Computed values

- Ni2PClBr2, sheet, -3% uniaxial strain in its plane, at right angles to a shortest lattice vector: RPBE (remark: doubtful) work function 5.62 eV